First-principles data

r²SCAN+rVV10 gives Ag6Au2Te3S [C2] a total magnetic moment per atom of 0.00 μB/atom.
r²SCAN gives Fe2PdSn [I4/mmm] a V/N of 15.0 Å^3/atom.
r²SCAN+U predicts that Ba2MnF7 [Immm] has a computed minimum vertical gap between the valence and conduction bands of 2.43 eV.
r²SCAN predicts that PmUSn3 [P-1] (remark: 4f moments left out; the magnetic order is undecided) has a total magnetic moment per atom of 0.66 μB/atom.
r²SCAN gives the (320) facet of Ti2P [Pnnm] a vacuum work function of 3.67 eV.
r²SCAN+rVV10 gives LaBiZnO4 [P-421m] a V/N of 15.2 Å^3/atom.
GW (G0W0@HSE06) gives YRhW3O12 [R-3] (start: HSE06) a computed band-gap energy of 4.98 eV.
r²SCAN+rVV10 gives BaSnSb2S6 [P21/c] a computed band-gap energy of 1.26 eV.